gaseous acac, name: the neutral radical of the acetylacetonato ligand
functional: PBE0-D3(BJ)//ωB97X-D3(BJ)
remark: this method's mean absolute error is over its lab check's limit
EA (adiabatic): 2.69 eV